gas-phase dissociative ionization e⁻ + i-C3F7 → CF3CF + CF3⁺ + 2 e⁻, parent molecule: heptafluoroisopropyl radical | PBE0-D3(BJ)//ωB97X-D3(BJ) (remark: not checked against measurements) | 0 K thermochemical threshold energy 12.98 eV
amorphous multicomponent oxide with In, Ga and Zn cations in a mole ratio of 2:1:3, O atom (bonded to 1 In, 1 Ga and 1 Zn at 1.83 to 2.08 Å), defect-free, melt-quenched sample 1 | r2SCAN meta-GGA (remark: such values missed their lab check; a learned potential made the glass) | ¹⁷O quadrupolar coupling constant C_Q 5.21 MHz | asymmetry η$_{Q}$ of the quadrupole coupling tensor 0.73
single gas-phase pair of neutral B and Bi atoms, lowest-energy state found, classical scattering from the repulsive branch, Bi incident on B at rest, as a function of laboratory energy | scalar-relativistic r2SCAN (remark: not checked against measurements) | S$_{n}$ at 2033 eV 558 eV Å² | S$_{n}$ at 6100 eV 960 eV Å² | S$_{n}$ at 20332 eV 1550 eV Å² | S$_{n}$ at 60996 eV 2090 eV Å²
amorphous Al2O3 with 7.2 OH per nm², O atom (bonded to C and Hf, and to Al of the surface; O-C 1.42 Å, O-Hf 2.33 Å, O-surface Al 1.85 Å) of intact adsorbed Hf(OMe)4, coverage 0.90 per nm² | HSE06 ΔSCF on r2SCAN+rVV10 geometries (remark: not checked against measurements; one small patch, and a learned potential made the glass; the surface is metastable, as it has a lower form; partly dissociated, with a bond stretched by over 18%; a bond of the surface opens) | O 1s CLS vs. the central O of C–O–Hf in gaseous Hf(OMe)4 -0.30 eV